Simulation summary

Within HSE06+D3, MnRuO₃(SO₄) in P3̄, no. 147 (remark: the magnetic order is undecided) is found to have a largest site-resolved magnetic moment of 2.51 μB and a μ_0M of 0.11 T.

Within r2SCAN, MnGaSi in P4mm is found to have a largest site-resolved magnetic moment of 2.38 μB, a μ_0M of 0.61 T, a magnitude of the spin polarization at the Fermi level of 32 % and an energy advantage of parallel spin alignment over the best alternative arrangement of 19 meV per magnetic atom.

VOF in P2₁, no. 4 was studied in r2SCAN+U, where its largest site-resolved magnetic moment equals 1.48 μB, its μ_0M equals 0.00 T and its energy advantage of parallel spin alignment over the best alternative arrangement equals -55 meV per magnetic atom.

Mn₃Ni₂Be₂₀Al₅ in C2, no. 5 was studied in r2SCAN (remark: the magnetic order is undecided), where its largest site-resolved magnetic moment equals 2.62 μB, its μ_0M equals 0.13 T and its magnitude of the spin polarization at the Fermi level equals 18 %.

Within r2SCAN, MnIr2B in R3m is found to have a largest site-resolved magnetic moment of 3.84 μB, a μ_0M of 0.00 T, a magnitude of the spin polarization at the Fermi level of 0.00 % and an energy advantage of parallel spin alignment over the best alternative arrangement of -126 meV per magnetic atom.

Within r2SCAN, Th₂W₂O₇ in Fd3̄m, no. 227 is found to have a largest site-resolved magnetic moment of 1.42 μB, a μ_0M of 0.00 T and an energy advantage of parallel spin alignment over the best alternative arrangement of -101 meV per magnetic atom.

Y₅Bi₃ in P6₃/mcm, no. 193 was studied in r2SCAN+rVV10 (remark: the magnetic order is undecided), where its largest site-resolved magnetic moment equals 0.27 μB, its μ_0M equals 0.06 T, its magnitude of the spin polarization at the Fermi level equals 15 % and its energy advantage of parallel spin alignment over the best alternative arrangement equals 2 meV per magnetic atom.

Within r2SCAN+U+rVV10, Ni(OH)F in R3m, no. 160 (remark: the magnetic order is undecided) is found to have a largest site-resolved magnetic moment of 1.71 μB, a μ_0M of 0.00 T and an energy advantage of parallel spin alignment over the best alternative arrangement of 0.0 meV per magnetic atom.

Within r2SCAN, CeVO₄ in P2/c, no. 13 is found to have a largest site-resolved magnetic moment of 0.49 μB, a μ_0M of 0.16 T and an energy advantage of parallel spin alignment over the best alternative arrangement of 4 meV per magnetic atom.

ZrCo₃Ge₃ in P2₁/m, no. 11 was studied in r2SCAN (remark: the magnetic order is undecided), where its largest site-resolved magnetic moment equals 1.77 μB, its μ_0M equals 0.00 T and its magnitude of the spin polarization at the Fermi level equals 0.00 %.

Within r2SCAN+U, TaMo₂O₆ in P4₂nm, no. 102 is found to have a largest site-resolved magnetic moment of 1.69 μB and a μ_0M of 0.00 T.

Within r2SCAN, Cr2C in P-3m1 is found to have a largest site-resolved magnetic moment of 1.29 μB, a μ_0M of 0.00 T, a magnitude of the spin polarization at the Fermi level of 0.00 % and an energy advantage of parallel spin alignment over the best alternative arrangement of -56.4 meV per magnetic atom.

Within HSE06, NiAl₂GeO₆ in R3, no. 146 (remark: the magnetic order is undecided) is found to have a largest site-resolved magnetic moment of 1.70 μB and a μ_0M of 0.26 T.

Within r2SCAN, BaSr₅As₃ in P1̄, no. 2 (remark: the magnetic order is undecided) is found to have a largest site-resolved magnetic moment of 0.09 μB and a μ_0M of 0.00 T.

Within rev-vdW-DF2, CuCdNb₄Br₄F₂₄ in P1̄, no. 2 (remark: the magnetic order is undecided) is found to have a largest site-resolved magnetic moment of 0.60 μB, a μ_0M of 0.02 T and an energy advantage of parallel spin alignment over the best alternative arrangement of -1 meV per magnetic atom.

Within r2SCAN+U, Co₃AsO₆ in R3, no. 146 is found to have a largest site-resolved magnetic moment of 2.56 μB, a μ_0M of 0.00 T and an energy advantage of parallel spin alignment over the best alternative arrangement of -6 meV per magnetic atom.

Within r2SCAN+U, Ni₂NbO₅ in P2/c, no. 13 is found to have a largest site-resolved magnetic moment of 1.71 μB, a μ_0M of 0.00 T and an energy advantage of parallel spin alignment over the best alternative arrangement of -34 meV per magnetic atom.

NaCa₂YFe₂Nb₂O₁₂ in Cc, no. 9 was studied in r2SCANh, where its largest site-resolved magnetic moment equals 3.95 μB, its μ_0M equals 0.00 T and its energy advantage of parallel spin alignment over the best alternative arrangement equals -139 meV per magnetic atom.

Within r2SCAN, Y2VMnC3 in Cm is found to have a largest site-resolved magnetic moment of 2.61 μB, a μ_0M of 0.00 T, a magnitude of the spin polarization at the Fermi level of 0.00 % and an energy advantage of parallel spin alignment over the best alternative arrangement of -57.6 meV per magnetic atom.

Li₉Fe₆V(PO₄)₈ in Pm, no. 6 was studied in r2SCAN+U (remark: the magnetic order is undecided), where its largest site-resolved magnetic moment equals 3.46 μB, its μ_0M equals 0.04 T and its energy advantage of parallel spin alignment over the best alternative arrangement equals -10 meV per magnetic atom.

SrMo2O4 in P4/mmm was studied in r2SCAN, where its largest site-resolved magnetic moment equals 0.80 μB, its μ_0M equals 0.00 T and its magnitude of the spin polarization at the Fermi level equals 0.00 %.

Within r2SCAN+U, VO2 in P21/c is found to have a largest site-resolved magnetic moment of 0.80 μB, a μ_0M of 0.35 T and an energy advantage of parallel spin alignment over the best alternative arrangement of 31 meV per magnetic atom.

Mn₆O₆TeF₆ in R3̄, no. 148 was studied in r2SCAN, where its largest site-resolved magnetic moment equals 4.16 μB, its μ_0M equals 0.00 T and its energy advantage of parallel spin alignment over the best alternative arrangement equals -22 meV per magnetic atom.

Within r2SCAN+U+rVV10, Bi₂Fe₂O₅ in Ima2, no. 46 is found to have a largest site-resolved magnetic moment of 3.37 μB, a μ_0M of 0.00 T and an energy advantage of parallel spin alignment over the best alternative arrangement of -38.2 meV per magnetic atom.